Computed values

Formula, Symmetry, System, Method, Result, measured
L12 FeNi3, -, "+2.4% biaxial strain in the (001) plane, other dimensions held", r2SCAN, density of states within about 0.2 eV of the Fermi energy 0.603 states/eV per atom; Fermi velocity averaged over the Fermi surface 3.787 10⁵ m/s; near-EF spin polarization -53.85 %; largest on-site spin moment 3.267 μB; E_strained − E_unstrained 17.16 meV atom⁻¹; mean in-plane normal stress in the tension-positive convention 9.877 GPa, "unstrained FeNi3 (Cu3Au type (L1_2), Pm-3m): ordered moment 2.97 μB (for Fe, 298 K, neutron diffraction and magnetization)"
Co3CuAl2, P4mm, -, AM05, density of states within about 0.2 eV of the Fermi energy 0.743 states/eV per atom; near-EF spin polarization -31.41 %; largest on-site spin moment 1.303 μB, -
orthorhombic B2Os, "Pmmn, No. 59", at 6 GPa, LDA, density of states within about 0.2 eV of the Fermi energy 0.206 states/eV per atom, -
AgAl3Co2, "P4/mmm, No. 123", -, PBEsol, density of states within about 0.2 eV of the Fermi energy 0.517 states/eV per atom; Hill-averaged shear modulus GH 68.18 GPa; isotropic Young's modulus in the Voigt–Reuss–Hill (VRH) scheme 177.8 GPa; C11 262.4 GPa; C12 91.91 GPa; C13 128.6 GPa, -
Co5Nb, "P-62m, No. 189", on the lattice of MnCo5, mBEEF, density of states within about 0.2 eV of the Fermi energy 1.052 states/eV per atom; near-EF spin polarization -37.14 %; largest on-site spin moment 1.495 μB, -
Mg6PdRh2, "P-3m1, No. 164", -, LDA, density of states within about 0.2 eV of the Fermi energy 0.294 states/eV per atom, -
Ag2CuZn, C2/m, -, LDA (VWN), density of states within about 0.2 eV of the Fermi energy 0.261 states/eV per atom; Fermi velocity averaged over the Fermi surface 11.34 10⁵ m/s, -
L12 Pd3Ti, "Pm-3m, No. 221", "+3% uniaxial strain along [111], other dimensions held", HSE06, density of states within about 0.2 eV of the Fermi energy 0.324 states/eV per atom; Fermi velocity averaged over the Fermi surface 3.033 10⁵ m/s; E_strained − E_unstrained 13.47 meV atom⁻¹; stress along the uniaxial loading direction (positive for tension) 9.297 GPa, -